First-principles data

RPBE run on CsCl-type ScCu finished: calculated E_gap = 0.00 eV; vs measured: band gap 0 eV (CsCl type, a metal, no gap)
MACE-MPA-0 (machine-learned potential) run on Zn3HgTe4 [P-43m, #215], P-43m ordering finished: atomic volume = 31.6 Å^3/atom
GGA-PBE run on Cr3CN2 [Immm, #71] finished: calculated E_gap = 0.00 eV
GGA-PBE run on TiN [P6_3/mmc, #194] (remark: doubtful: it includes the strain energy of another functional's geometry) finished: ΔEf = -1.58 eV/atom; vs measured: TiN (cubic, Fm-3m): formation enthalpy -338 kJ/mol (298 K)